First-principles data

We ran r²SCAN+rVV10 on tetragonal Ag2AlScTe4 [I-4] (at a temperature of 300 K) and found that its lattice thermal conductivity within one 100 nm grain (a) is 0.51 W/(m K), its lattice thermal conductivity within one 100 nm grain (b) is 0.51 W/(m K) and its lattice thermal conductivity within one 100 nm grain (c) is 0.47 W/(m K).
We ran DFT-r2SCAN on ilmenite-type lithium metaarsenate [R-3] (at a temperature of 600 K) and found that its median free path (heat carriers) is 21 nm, its median speed (heat carriers) is 4.5 km/s and its median lifetime (heat carriers) is 4.3 ps.